Computed values

Q: What does DFT (PBEsol) give for Al₂SrTe₄ (No. 125)?
A: The unit-cell edge length a is 8.188 Å, the lattice parameter c is 6.661 Å, the ρ_calc is 4.849 g/cm³, the nearest-neighbor distance averaged over all atoms is 2.751 Å and the average distance from Te to its 2 nearest neighbors is 2.637 Å.

Task: estimate the hybrid DFT (HSE06) result for Rh₃HfB (No. 221).
Answer: E_form -1.0 eV atom⁻¹

Q: What does AM05 give for Ru₄Sr₂Si₂AsP (No. 38) (-3% uniaxial strain along [010])?
A: The theoretical band gap is 0.0 eV.

Q: What does DFT (LDA) give for LiBC (P-6m2)?
A: The density of states within about 0.2 eV of the Fermi energy is 0.050 states/eV per atom.

Task: estimate the OFR2 result for Zr4AuZn3 (P4/mmm) (remark: doubtful: it includes the strain energy of another functional's geometry).
Answer: E_form -0.3 eV atom⁻¹

Task: estimate the OFR2 result for AlZr₅C₂ (No. 187).
Answer: density of states within about 0.2 eV of the Fermi energy 0.425 states/eV per atom

Task: estimate the PET-MAD-S 1.6 (machine-learned potential) result for TaW3Mo2 (Cmm2).
Answer: B0 199 GPa

Q: What does r²SCAN+D3(BJ)-ATM+SOC give for kesterite-type ZnCu₂GeTe₄?
A: The volume per atom is 27 A^3/atom.

Task: estimate the DFT (PBEsol) result for ordered Hf₂In₀.₅Al₀.₅ (No. 187).
Answer: density of states within about 0.2 eV of the Fermi energy 0.976 states/eV per atom, VRH shear modulus G 55.93 GPa, Young's modulus E in the Hill approximation 144.8 GPa, elastic stiffness constant C11 198.7 GPa, elastic stiffness constant C12 112.2 GPa and elastic stiffness constant C13 53.85 GPa

Q: What does DFT (r2SCAN) give for Ge5Si3 (Pm)?
A: The theoretical band gap is 0.5 eV.

Q: What does DFT (PBEsol) give for Au₃PdTi₂ (No. 99)?
A: The volume per atom is 16 A^3/atom.

Q: What does DFT (PBEsol) give for Ag₂Au₂CaBa (No. 164)?
A: The min. optical phonon freq. at Γ (imag. as negative) is 48.87 cm^-1, the phonon resistivity ρph perpendicular to c at T = 300 K is 11.25 μΩ-cm, the phonon resistivity ρph parallel to c at T = 300 K is 35.92 μΩ-cm, the electron-phonon coupling parameter is 0.216 and the electronic mean free path at T = 300 K is 15.16 nm.

Q: What does DFT (PBEsol) give for GaAl3AsSb3 (Amm2)?
A: The E_form is -0.2 eV atom⁻¹.

Task: estimate the DFT (LDA) result for AlBP2 (Pmn21) (+1.6% uniaxial strain along [001]).
Answer: strain energy 2.559 meV atom⁻¹ and uniaxial tensile stress (negative in compression) 3.368 GPa

Q: What does DFT (r2SCAN) give for ZnBeGe₂N₄ (No. 82)?
A: The ρ_calc is 5.591 g/cm³, the nearest-neighbor distance averaged over all atoms is 1.842 Å, the unit-cell edge length a is 4.352 Å, the lattice parameter c is 8.648 Å and the average N-site bond length (4 nearest neighbors) is 1.883 Å.

Q: What does mBEEF give for CdSr₂O₃ (No. 164)?
A: The E_form is -2.4 eV atom⁻¹.